Li5Cu4V3S12 (P222), temperature: 300 by HSE06 -> BTE-calculated κ$_{latt}$ in the direction of easiest heat flow at 300 K (DFT-HSE06) 6.51 W m⁻¹ K⁻¹, orientation-averaged phonon thermal conductivity at 300 K excluding phonon-isotope scattering (BTE with the HSE06 hybrid functional) 3.79 W m⁻¹ K⁻¹, four-phonon scattering fraction for heat-carrying phonons at 300 K (BTE, HSE06) 18.2 %, thermal-conductivity-weighted median phonon mean free path at 300 K from HSE06 BTE calculations 46.7 nm, a-axis lattice thermal conductivity at 300 K (BTE, HSE06) 1.98 W m⁻¹ K⁻¹, κ$_{L}$ along b at 300 K (BTE, HSE06) 2.78 W m⁻¹ K⁻¹
Ga$_{2}$O$_{7}$Pt$_{2}$ (P2/m) by HSE06 -> BTE-calculated κ$_{latt}$ in the direction of easiest heat flow at 300 K (DFT-HSE06) 22.76 W m⁻¹ K⁻¹
Li$_{2}$O$_{9}$Ta$_{2}$Te (R3c), temperature: 300 by HSE06 -> BTE-calculated κ$_{latt}$ in the direction of easiest heat flow at 300 K (DFT-HSE06) 7.22 W m⁻¹ K⁻¹, orientation-averaged phonon thermal conductivity at 300 K excluding phonon-isotope scattering (BTE with the HSE06 hybrid functional) 5.34 W m⁻¹ K⁻¹, four-phonon scattering fraction for heat-carrying phonons at 300 K (BTE, HSE06) 8.0 %, thermal-conductivity-weighted median phonon mean free path at 300 K from HSE06 BTE calculations 49.7 nm, a-axis lattice thermal conductivity at 300 K (BTE, HSE06) 4.38 W m⁻¹ K⁻¹, κ$_{L}$ along b at 300 K (BTE, HSE06) 4.38 W m⁻¹ K⁻¹
Br$_{3}$Li$_{6}$Se$_{4}$V (R3), temperature: 300 by HSE06 -> BTE-calculated κ$_{latt}$ in the direction of easiest heat flow at 300 K (DFT-HSE06) 2.21 W m⁻¹ K⁻¹, orientation-averaged phonon thermal conductivity at 300 K excluding phonon-isotope scattering (BTE with the HSE06 hybrid functional) 2.21 W m⁻¹ K⁻¹, 4ph share of heat-carrying phonon scattering at T = 300 K in HSE06 25 %, thermal-conductivity-weighted median phonon mean free path at 300 K from HSE06 BTE calculations 40.7 nm, a-axis lattice thermal conductivity at 300 K (BTE, HSE06) 2.17 W m⁻¹ K⁻¹, κ$_{L}$ along b at 300 K (BTE, HSE06) 2.17 W m⁻¹ K⁻¹
Ba$_{3}$Lu$_{2}$O$_{9}$Y$_{2}$ (R3), temperature: 300 by HSE06 -> BTE-calculated κ$_{latt}$ in the direction of easiest heat flow at 300 K (DFT-HSE06) 1.72 W m⁻¹ K⁻¹, orientation-averaged phonon thermal conductivity at 300 K excluding phonon-isotope scattering (BTE with the HSE06 hybrid functional) 1.60 W m⁻¹ K⁻¹, four-phonon scattering fraction for heat-carrying phonons at 300 K (BTE, HSE06) 9.3 %, thermal-conductivity-weighted median phonon mean free path at 300 K from HSE06 BTE calculations 17.5 nm, a-axis lattice thermal conductivity at 300 K (BTE, HSE06) 1.54 W m⁻¹ K⁻¹, κ$_{L}$ along b at 300 K (BTE, HSE06) 1.54 W m⁻¹ K⁻¹
wurtzite aluminium nitride (P6$_{3}$mc), temperature: 300 by HSE06 -> BTE-calculated κ$_{latt}$ in the direction of easiest heat flow at 300 K (DFT-HSE06) 343.60 W m⁻¹ K⁻¹, orientation-averaged phonon thermal conductivity at 300 K excluding phonon-isotope scattering (BTE with the HSE06 hybrid functional) 333.45 W m⁻¹ K⁻¹, four-phonon scattering fraction for heat-carrying phonons at 300 K (BTE, HSE06) 2.0 %, thermal-conductivity-weighted median phonon mean free path at 300 K from HSE06 BTE calculations 260.2 nm, a-axis lattice thermal conductivity at 300 K (BTE, HSE06) 343.60 W m⁻¹ K⁻¹, κ$_{L}$ along b at 300 K (BTE, HSE06) 343.60 W m⁻¹ K⁻¹; vs observed: thermal conductivity 260 W/(m K) (ceramic, >99.8% purity)
AlAs$_{3}$KNa$_{5}$ (P$\bar{1}$) by HSE06 -> BTE-calculated κ$_{latt}$ in the direction of easiest heat flow at 300 K (DFT-HSE06) 0.76 W m⁻¹ K⁻¹
Ge$_{3}$O$_{8}$Si (Cmmm), temperature: 300 by HSE06 -> BTE-calculated κ$_{latt}$ in the direction of easiest heat flow at 300 K (DFT-HSE06) 48.08 W m⁻¹ K⁻¹, orientation-averaged phonon thermal conductivity at 300 K excluding phonon-isotope scattering (BTE with the HSE06 hybrid functional) 41.57 W m⁻¹ K⁻¹, four-phonon scattering fraction for heat-carrying phonons at 300 K (BTE, HSE06) 2.2 %, thermal-conductivity-weighted median phonon mean free path at 300 K from HSE06 BTE calculations 71.2 nm, a-axis lattice thermal conductivity at 300 K (BTE, HSE06) 37.22 W m⁻¹ K⁻¹, κ$_{L}$ along b at 300 K (BTE, HSE06) 33.98 W m⁻¹ K⁻¹
WBO3 (R-3c), temperature: 300, grain: 20 by HSE06 (remark: without scattering by spins) -> BTE-calculated κ$_{latt}$ in the direction of easiest heat flow at 300 K (DFT-HSE06) 28.73 W m⁻¹ K⁻¹, orientation-averaged phonon thermal conductivity at 300 K excluding phonon-isotope scattering (BTE with the HSE06 hybrid functional) 29.11 W m⁻¹ K⁻¹, a-axis lattice thermal conductivity at 300 K (BTE, HSE06) 28.73 W m⁻¹ K⁻¹, κ$_{L}$ along b at 300 K (BTE, HSE06) 28.73 W m⁻¹ K⁻¹, phonon thermal conductivity along c at 300 K from Boltzmann transport calculations with the HSE06 hybrid functional 28.29 W m⁻¹ K⁻¹
As$_{4}$BaCs$_{4}$O$_{12}$Sr$_{3}$ (P1) by HSE06 -> BTE-calculated κ$_{latt}$ in the direction of easiest heat flow at 300 K (DFT-HSE06) 0.67 W m⁻¹ K⁻¹
GaSbO$_{4}$ (gallium antimonate) (Cmmm), temperature: 300 by HSE06 -> BTE-calculated κ$_{latt}$ in the direction of easiest heat flow at 300 K (DFT-HSE06) 44.73 W m⁻¹ K⁻¹, orientation-averaged phonon thermal conductivity at 300 K excluding phonon-isotope scattering (BTE with the HSE06 hybrid functional) 33.69 W m⁻¹ K⁻¹, four-phonon scattering fraction for heat-carrying phonons at 300 K (BTE, HSE06) 4.7 %, thermal-conductivity-weighted median phonon mean free path at 300 K from HSE06 BTE calculations 64.7 nm, a-axis lattice thermal conductivity at 300 K (BTE, HSE06) 37.22 W m⁻¹ K⁻¹, κ$_{L}$ along b at 300 K (BTE, HSE06) 17.90 W m⁻¹ K⁻¹
V$_{2}$O$_{5}$ (vanadia) (Pnma), temperature: 300 by HSE06+D3 -> BTE-calculated κ$_{latt}$ in the direction of easiest heat flow at 300 K (DFT-HSE06) 8.39 W m⁻¹ K⁻¹, orientation-averaged phonon thermal conductivity at 300 K excluding phonon-isotope scattering (BTE with the HSE06 hybrid functional) 4.38 W m⁻¹ K⁻¹, four-phonon scattering fraction for heat-carrying phonons at 300 K (BTE, HSE06) 17.4 %, thermal-conductivity-weighted median phonon mean free path at 300 K from HSE06 BTE calculations 10.3 nm, a-axis lattice thermal conductivity at 300 K (BTE, HSE06) 3.25 W m⁻¹ K⁻¹, κ$_{L}$ along b at 300 K (BTE, HSE06) 8.39 W m⁻¹ K⁻¹; vs observed: V2O5 (Pmmn): thermal conductivity 4.4 W/(m K) (298 K)